Calculated properties

Compound  Symmetry  Method  Enthalpy of formation [eV per atom]
Ge5SbTe7  Cm  r2SCAN+rVV10  0.0